formula	space group	case	theory	remark	directionally averaged hole effective mass (harmonic mean) [m_0]
C14H8O2	P21/c	at 1.5 GPa	r2SCAN	doubtful	4.313
InCs3F4	R3m	-	EV93	-	3.306
Pb4S3Se	Amm2	-	r2SCAN+rVV10	doubtful	0.220
BaSrCa2Te8	P422	-	r2SCAN	-	0.348
Ga4Ag4S6TeSe	P1	-	PBEsol	-	0.283
C2HgN2Se2	C2/m	under an applied pressure of 2 GPa	r2SCAN+D3(BJ)	-	0.821
W3S2Se4	P3m1	-	rev-vdW-DF2	doubtful	0.930
C4H12CdI2N4Se4	Fdd2	-	r2SCAN+D3(BJ)	-	2.097